Formula  System  Method  Remark  Attractive force drawing HfF4 back to the surface after 32.04 fs [eV/Å]  Attractive force drawing HfF4 back to the surface after 71.04 fs [eV/Å]  Attractive force drawing HfF4 back to the surface after 119.04 fs [eV/Å]  Attractive force drawing HfF4 back to the surface after 185.04 fs [eV/Å]  Attractive force drawing HfF4 back to the surface after 263.04 fs [eV/Å]  Attractive force drawing HfF4 back to the surface after 359.03 fs [eV/Å]
rearranged form of fluorinated monoclinic HfO2(-111), with F, then modified (O replaced by 2 F: 4.6 per nm²)  recoil ejection of HfF4 from the surface, HfF4 kicked as a unit along the outward surface normal, shared ligands included, bound by 2 Hf-F and 2 F-Hf bonds, Hf 1.26 Å below the topmost atom, 1.31 nm² supercell, T = 0 K, one 4.253 eV recoil trajectory  r2SCAN molecular dynamics  may be off, as the trajectory didn't conserve energy well  3.28  1.62  1.05  0.33  0.13  0.25